DFT results

When ordered InSe0.75S0.25 [Pm, No. 6] is calculated with r2SCAN+D3(BJ), the formation energy is -0.68 eV/atom.

When ordered Sn0.5Si1.5GeC [R3m, No. 160] is calculated with GGA-PBEsol, the formation energy is 0.38 eV/atom.

We ran GGA-PBE on Sr4CuCoN4 [C2/m, No. 12] (remark: doubtful: it includes the strain energy of another functional's geometry) and found that its formation energy is -0.69 eV/atom.

When Cd3TeSe2 [Cm, No. 8] is calculated with GGA-PBEsol, the formation energy is -0.48 eV/atom.

When CoNiGeSi [Pmc21, No. 26] is calculated with r²SCAN, the formation energy is -0.32 eV/atom.

When Zr2SiGe [Pmn21] is calculated with GGA-PBE (remark: doubtful: it includes the strain energy of another functional's geometry), the formation energy is -0.86 eV/atom.

When HfSnS2Se2 [P2/m, No. 10] is calculated with MACE-MPA-0+D3(BJ) (machine-learned potential), the formation energy is -0.95 eV/atom.

When cubic spinel germanium(IV) nitride is calculated with PET-OMat-S+D3(BJ) (machine-learned potential), the formation energy is -0.15 eV/atom. When Ge3N4 (phase not stated) is measured, the formation enthalpy is -0.0917 eV/atom (298 K).

When magnesium metasilicate [R3c, No. 161] is calculated with SevenNet-l3i5+D3(BJ) (machine-learned potential), the formation energy is -2.72 eV/atom. Experimentally, MgSiO3 (I) has a formation enthalpy of -1548.9 kJ/mol (298.15 K, HF solution calorimetry).

When Al3PAs2 [P3m1, No. 156] is calculated with GGA-PBE, the formation energy is -0.53 eV/atom.

We ran GGA-PBEsol on RbK2AuO [P4/mmm, No. 123] and found that its formation energy is -0.67 eV/atom.

When chalcopyrite Ga0.5Al0.5P is calculated with PET-OMat-S (machine-learned potential), the formation energy is -0.52 eV/atom.

When NaSbTeSe [P2/m, No. 10] is calculated with r²SCAN, the formation energy is -0.61 eV/atom.

We ran GGA-PBE on ordered ZnS0.5Se0.5 [R3m, No. 160] and found that its formation energy is -0.73 eV/atom.

We ran SevenNet-0+D3(BJ) (machine-learned potential) on LuTlAsCl [R3m, No. 160] and found that its formation energy is -1.25 eV/atom.

When Cd5S3Se2 [Cm] is calculated with GGA-PBE, the formation energy is -0.64 eV/atom.